r2SCAN gives Ru5Ni3Ir3Co (space group No. 44) a crystallographic density D_x of 14.20 g/cm^3, a mean NN distance of 2.584 angstrom, a length of lattice vector a of 3.674 angstrom, a length of lattice vector b of 10.98 angstrom, a lattice parameter c of 7.634 angstrom and an Ir–neighbour distance averaged over the 12 closest atoms of 2.629 angstrom. HSE06 predicts that Mn substituting for Mg in rock-salt MgSe (space group No. 225) (1 out of 27) (remark: doubtful) has a calculated largest eigenvalue gap in the neighborhood of the Fermi level of 2.485 eV and a calculated highest occupied to lowest unoccupied eigenvalue gap of 2.485 eV. Experiment gives undoped MgSe (zinc blende, F-43m) a band gap of 4.05 eV (300 K). SevenNet-0 (machine-learned potential) gives a neutral Ge self-interstitial in GeFCl (space group No. 1) (36-atom cell, μ_i = μ_i(pure element)) (remark: doubtful: it includes the strain energy of another functional's geometry) a formation energy E_f of 1.73 eV. TPSS predicts that Al6AsSb5(100) (space group No. 5) (6.4 Å thick film) has an EA of 4.91 eV.